According to PBEsol+DMFT, CaTi2O4 (#63) (strained +3% in shear between [100] and [001]) has a calculated VBM–CBM gap of 0.0 eV.